| formula | symmetry | case | functional | result | experimental value |
|---|---|---|---|---|---|
| TiIrGa | P63/mmc | - | r2SCAN+rVV10 | density 11.75 g/cm³; energy above competing phases 100 meV/atom; cohesive energy 5.94 eV/atom; states at Fermi level 0.42 per eV per atom | - |
| hexagonal ThBeB | P-6m2 | - | DFT (r2SCAN) | density 8.95 g/cm³; energy above competing phases 114 meV/atom; cohesive energy 5.53 eV/atom; states at Fermi level 0.48 per eV per atom | - |
| tetragonal LaBiO2Te | I4mm | - | r2SCAN+rVV10 | density 8.03 g/cm³; energy above competing phases 33 meV/atom; cohesive energy 5.16 eV/atom | - |
| orthorhombic Y2MgTlPb2 | Immm | NM calculation | DFT (r2SCAN) | density 8.33 g/cm³; states at Fermi level 0.377 per eV per atom | - |
| Rb2BrCl5 | R-3m | - | r2SCAN+rVV10 | density 3.12 g/cm³; energy above competing phases 10 meV/atom; cohesive energy 2.49 eV/atom | - |
| LuCuSn | P63mc | - | DFT (r2SCAN) | density 9.65 g/cm³; energy above competing phases 13 meV/atom; states at Fermi level 0.12 per eV per atom | - |
| orthorhombic MgCuAl2 | Cmcm | - | DFT-PBEsol | density 3.64 g/cm³; states at Fermi level 0.27 per eV per atom | - |
| hexagonal Zr2InN | P63/mmc | - | DFT (r2SCAN) | density 7.40 g/cm³; cohesive energy 5.87 eV/atom; states at Fermi level 0.404 per eV per atom | density = 7.53 g/cm³ (hexagonal, X-ray density) |
| beta-CsBiS2 | - | - | r2SCAN+rVV10 | density 4.88 g/cm³; cohesive energy 3.25 eV/atom | - |
| tetragonal TlBa2TeO6 | I4/m | - | DFT (r2SCAN) | density 7.41 g/cm³; energy above competing phases 14 meV/atom; cohesive energy 4.53 eV/atom; states at Fermi level 0.12 per eV per atom | - |
| monoclinic Co2FeO6 | C2/m | - | DFT (r2SCAN) | density 5.53 g/cm³; cohesive energy 4.64 eV/atom; states at Fermi level 0.329 per eV per atom | - |
| rhombohedral Ca3Y5As4 | R-3m | - | DFT (r2SCAN) | density 3.84 g/cm³; energy above competing phases 43 meV/atom; cohesive energy 4.36 eV/atom; states at Fermi level 0.45 per eV per atom | - |
| orthorhombic Hg2ZnI2Br4 | C222 | - | r2SCAN+rVV10 | density 5.57 g/cm³; energy above competing phases 23 meV/atom; cohesive energy 1.94 eV/atom | - |
| hexagonal TiAuAl | P63/mmc | - | r2SCAN+rVV10 | density 9.28 g/cm³; cohesive energy 4.71 eV/atom; states at Fermi level 0.57 per eV per atom | - |
| monoclinic Sr2ZnWO6 | P21/c | - | DFT (r2SCAN) | density 6.92 g/cm³; energy above competing phases -12 meV/atom; cohesive energy 5.72 eV/atom | - |
| cubic Ba2LuPaO6 | Fm-3m | - | DFT (r2SCAN) | density 7.78 g/cm³; energy above competing phases -44 meV/atom; cohesive energy 6.81 eV/atom | - |